ordered Ti$_{0.5}$Zr$_{0.5}$Ge in Cmmm, #65, P = 5 GPa / DFT-LDA / theoretical band-gap energy: 0.0 eV
BaPbHf2O6 in P4/mmm / SevenNet-l3i5 (machine-learned potential) / elastic modulus C$_{44}$: 73.06 GPa / Poisson's ratio (Hill): 0.269 / v$_L$ (polycrystal): 5.522 km s⁻¹ / polycrystalline transverse sound velocity: 3.102 km s⁻¹ / elastic-constant Debye temperature T$_D$: 420.4 K
SnSi$_2$O$_6$ in C2, #5, sheared by +1.8% between the [001] and [010] axes / GGA-PBE / energy difference ΔE with respect to the unstrained lattice: 0.266 meV/atom / σ$_{shear}$: 0.337 GPa
Ta-Mn-Fe compound TaMnFe$_4$ in P-6m2, #187 / MACE-MPA-0 (machine-learned potential) / V/N: 13 A^3/atom
yttrium ruthenium silicide (YRu$_2$Si$_2$) in I4/mmm, #139 / GGA-PBEsol / V/N: 16 A^3/atom
Ni2SiAs in Pmn21 / GGA-PBE / theoretical band-gap energy: 0.0 eV
Li-Pb-Sn compound LiPbSn in P6$_3$/mmc, #194 / AM05 / V/N: 26 A^3/atom
lead gold selenide (PbAu$_2$Se$_4$) in I4$_1$/a, #88 / DFT-LDA / ρ: 9.296 g/cc / mean NN distance: 2.543 Å / a: 7.182 Å / lattice constant c: 12.70 Å / Pb-site bond length averaged over the 8 nearest neighbours: 3.067 Å
Li-Mg compound Li$_7$Mg in P-6m2, #187, +2.4% biaxial strain in (0001), no Poisson relaxation / r²SCAN / theoretical band-gap energy: 0.0 eV
ordered Ta$_{0.6}$Nb$_{0.4}$C in R-3m, #166, under biaxial strain of +1% in the (0001) plane / GGA-PBE / V/N: 11 A^3/atom
C14 Al$_2$Hf in P6$_3$/mmc, #194, under biaxial strain of +2% in the (0001) plane / MACE-MPA-0 (machine-learned potential) / V/N: 18 A^3/atom
Hg$_2$BaSi$_2$Se$_7$ in Pc, #7 / GGA-PBEsol / minimum distance from Hg to its nearest neighbors: 2.506 Å / longest Hg–neighbour distance in the first coordination sphere: 2.660 Å